Crystal & Space group & Functional & Remark & Formation energy [eV per atom] \\
\hline
Au2AsPSe8 & P-4 & hybrid DFT (HSE06) & doubtful: it includes the strain energy of another functional's geometry & 0.1 \\
CaRhS$_{3}$ & Cmcm & DFT (r2SCAN) & - & -1.1 \\